First-principles data

- MnCoP<sub>4</sub> (manganese cobalt phosphide) (space group P2/m, no. 10), using the MnRuP<sub>4</sub> cell parameters: r2SCAN calculated band gap 0.0 eV